DFT results

Ba replacing La in NaLaScNbO6 (C2/m) (1 in 4) was studied in PBEsol, where its substitution energy equals 3.91 eV. Within PBE, the (001) facet of K2MgH2F2 (I4/mmm) (13.3 Å film) (remark: doubtful: it includes the strain energy of another functional's geometry) is found to have a surface energy of 0.12 J/m². A free-standing 2D crystal of WMoSe4 (Pmma) (1 layer) was studied in vdW-DF-cx, where its electron affinity equals 3.80 eV. Ta replacing Nb (site 1 of 3) in Hf2Nb3WN6 (P3m1) (8.33% Ta) was studied in r²SCAN, where its density of states within about 0.4 eV of the Fermi level equals 0.295 states/eV per atom. Within PBEsol, the (10-10) surface of Cd6Te5Se (P31m) (6.9 Å film) is found to have an ionization potential of 5.55 eV. GaAl5AsP5 (Pmm2) was studied in GFN1-xTB (tight binding), where its longitudinal speed of sound in a polycrystal equals 6.499 km/s, its transverse speed of sound in a polycrystal equals 3.584 km/s and its elastic Debye temperature equals 427.3 K. HfCl4 (P2/c) was studied in PBE+D3(BJ), where its computed band gap equals 3.96 eV. Within PBEsol, the (010) facet of Ta2VC3 (Immm) (10.9 Å film) is found to have a surface energy of 1.70 J/m². The (100) facet of GeSc2Se2Te2 (Imm2) (14.0 Å film) was studied in PBE, where its electron affinity equals 4.18 eV. A neutral Zn antisite on the vanadium site in ZnV2O6 (C2) (36-atom cell) was studied in PBE, where its largest shift of a host atom equals 0.604 Å. Within LDA, Au substituting for Ag in Ti2Ag (I4/mmm) (1 in 9) is found to have a lattice constant a of 2.851 Å, a mean distance from the doped site to its 12 nearest neighbours of 2.853 Å and a change in volume per atom of 0.009 %. Within PBE, the (110) facet of NiCu (C2/m) (9.6 Å film) is found to have a surface energy of 2.01 J/m². Within r²SCAN+D3(BJ), WMoTe2Se2 (Pm) is found to have a density of 8.286 g/cm³, a mean distance to the nearest neighbour of 2.591 Å, a lattice constant a of 5.905 Å, a lattice constant b of 3.414 Å, a lattice constant c of 13.78 Å and a β of the conventional cell of 91.72 °. Within r²SCAN, In substituting for Pd (site 1 of 2) in Pd3Ni4Ge4Si (Fmm2) (1 in 6) is found to have a lattice constant a of 7.621 Å, a lattice constant b of 7.607 Å, a lattice constant c of 11.75 Å, a mean distance from the doped site to its 9 nearest neighbours of 2.722 Å and a change in volume per atom of 3.338 %. Within r²SCAN, Sr replacing La in LaB6 (Pm-3m) (1 in 8) is found to have a substitution energy of 0.74 eV. Within PET-OMat-S (machine-learned potential), Al replacing Ge in Ta2W2GeSi7 (Cm) (1 in 4) is found to have a substitution energy of 0.00 eV.